At the HSE06 level, CdBeO2 in No. 122 (pressurized to 12 GPa) shows a cell volume per atom of 9.7 Å³ per atom. According to rigid-ion Morse (force field), TiSiO4 in I-4 has a lowest zone-center optical phonon frequency (negative if imaginary) of 80.65 cm-1. At the PBEsol level, W3C2 in No. 167 shows a ρ(300 K) of 61.2 μΩ·cm. At the vdW-DF3-opt2 level, K2LaYO4 in P2/m shows a cell volume per atom of 17.1 Å³ per atom. At the r2SCAN level, Au5Lu in No. 216 (remark: without LO-TO splitting) shows a highest optical phonon frequency at Γ of 236 cm-1. According to r2SCAN0, Hg2MgSe2Te in No. 44 has a computed band gap of 1.70 eV. At the HSE06 level, Cs4TlBr5 in I4 shows a computed band gap of 4.85 eV. According to optB86b-vdW, Zr2RuZn in P4/mmm has a cell volume per atom of 17.7 Å³ per atom. According to MACE-MPA-0 (machine-learned potential), AgAuNiSr in No. 160 has a shear modulus (VRH average) of 20.60 GPa, a VRH Young's modulus of 54.04 GPa, a C11 of 97.10 GPa, a C12 of 42.21 GPa, a C13 of 22.25 GPa and a C33 of 72.34 GPa. According to MACE-MPA-0 (machine-learned potential), Al3GaN2P2 in No. 6 has a lowest zone-center optical phonon frequency (negative if imaginary) of 111.3 cm-1. At the TM level, YSrNO in No. 123 shows a harmonic average of the effective mass of holes over crystal directions of 0.284 m0. At the HSE06 level, Al4PtLaGe2 in No. 166 shows a C33 of 169.6 GPa, a C44 of 47.67 GPa, a Poisson's ratio ν_H in the Hill approximation of 0.257, a longitudinal wave velocity of the polycrystalline aggregate of 5.252 km s⁻¹, a speed of sound (shear waves, polycrystal) of 3.004 km s⁻¹ and a Debye temperature (elastic) of 363.4 K. At the BLYP level, SnAl2Sr3Ge in No. 44 shows an average DOS within approximately ±0.2 eV of the Fermi level of 0.293 states/eV per atom. According to r2SCAN, VSr3PO8 in No. 160 (pressurized to 10 GPa) (remark: without LO-TO splitting) has a highest optical phonon frequency at Γ of 1065 cm-1. According to PET-OMAD-S (machine-learned potential), MgKCsSe2 in No. 119 has a C44 of 1.34 GPa, a Poisson's ratio ν_H in the Hill approximation of 0.369, a longitudinal wave velocity of the polycrystalline aggregate of 2.430 km s⁻¹, a speed of sound (shear waves, polycrystal) of 1.107 km s⁻¹ and a Debye temperature (elastic) of 114.9 K. According to r2SCAN, HgAt in F-43m has a mass per unit volume of 6.899 g/cc, a mean NN distance of 3.178 Å, a lattice parameter a of 7.339 Å and an average distance from the Hg site to its 4 nearest neighbors of 3.178 Å. According to PET-MAD-S 1.6+D3(BJ) (machine-learned potential), ZnSrNBr in No. 166 has a lowest zone-center optical phonon frequency (negative if imaginary) of -60.06 cm-1. At the MGGAC level, HgRa2SeO6 in No. 225 shows an average DOS within approximately ±0.2 eV of the Fermi level of 0.417 states/eV per atom. According to SCAN, CuCsC2 in No. 123 has a formation energy of 0.20 eV per atom. According to LDA, GaBa2O3Cl in No. 129 (remark: doubtful: it includes the strain energy of another functional's geometry) has a formation energy of -2.76 eV per atom. At the HSEsol level, MoSi in No. 221 shows an average DOS within approximately ±0.2 eV of the Fermi level of 0.905 states/eV per atom and an avg. Fermi velocity v_F of 5.351 10⁵ m/s. At the PBEsol level, GaInBSb3 in No. 9 shows a computed direct band gap of 0.394 eV. At the HSE06 level, KRbI2O6 in No. 6 shows a cell volume per atom of 18.5 Å³ per atom. At the LDA level, SnPbSTe in No. 10 shows a cell volume per atom of 27.3 Å³ per atom.